| compound | symmetry | case | functional | remark | defect formation energy [eV] |
|---|---|---|---|---|---|
| Sn₂Si₄C₃Ge₃ | Pm | neutral antisite Si on the Sn sublattice (Si_Sn) (next to 1 C), 24-atom cell, chemical potentials of the pure elements | HSE06 | doubtful: it includes the strain energy of another functional's geometry | -0.86 |